DFT results

DFT-PBEsol gives a free-standing 2D crystal of BiGeSbTe₄ (remark: doubtful) an electron affinity of 4.8 eV.